[WC] MoAu4 (R-3m, rhombohedral): D(E) averaged from about 0.2 eV below to about 0.2 eV above EF = 0.577 states/eV per atom
[HLE16] Lu2AsPO8 (I-4m2, tetragonal): CBM effective mass = 0.85 mₑ
[r²SCAN] BAl2PAs2 (Immm, orthorhombic) (remark: without LO-TO splitting): ω_max(Γ) = 363 cm^-1
[PBEsol] W2MoSiC4 (P3m1, trigonal): elastic stiffness constant C33 = 464.2 GPa, elastic stiffness constant C44 = 35.10 GPa, Poisson's ratio from the Hill-averaged bulk and shear moduli = 0.390, aggregate compressional wave velocity VP = 5.872 km/s, transverse sound velocity vt of the polycrystalline aggregate = 2.493 km/s, elastic-constant Debye temperature TD = 366.9 K
[HSE06] CaPbSe2 (R-3m, rhombohedral): calculated electronic band gap = 2.0 eV
[r²SCAN+D3(BJ)] NbWSSe3 (P3m1, trigonal), at 8 GPa: D(E) averaged from about 0.2 eV below to about 0.2 eV above EF = 0.435 states/eV per atom
[PBEsol] Ba2Ag3Ga (Pmm2, orthorhombic): lowest optical-branch frequency at the BZ center (negative for an imaginary mode) = 61.38 cm^-1
[SOGGA] MnNi5 (Cmmm, orthorhombic), +3.38% shear strain between [100] and [010]: D(E) averaged from about 0.2 eV below to about 0.2 eV above EF = 1.182 states/eV per atom, spin polarization around the Fermi energy = -19.06 %, largest on-site spin moment = 3.043 Bohr magnetons, energy difference ΔE with respect to the unstrained lattice = 5.778 meV atom⁻¹, shear stress τ = 5.178 GPa